First-principles data

Al₂TeSSe (Cc, No. 9)
functional: rSCAN
V/N: 29 A^3/atom

Mo₂SSe₂Te, P substitutional on Se (P_Se) (site 2 of 2) in a sheet, 1/12 substitution
functional: r²SCAN+D3(BJ)-ATM
remark: doubtful
IP: 5.0 eV

SrAg₂SeTe (P3m1, No. 156), (11-20) surface, film 6.8 angstroms in thickness
functional: HSE06
E_vac − E_CBM: 3.0 eV

Y6Au4AlGa (I4/mmm)
functional: r²SCAN
V/N: 23 A^3/atom